Calculated properties

Within DFT-r2SCAN, monoclinic ZnInGaSnN4 (Pm) is found to have an a-axis length of 4.730 angstrom, a b of 3.366 angstrom, a lattice constant c of 6.770 angstrom, a ρ_calc of 6.542 g/cm3, a mean nearest-neighbour (NN) spacing of 2.000 angstrom and an interaxial angle β in the conventional cell of 90.06 °.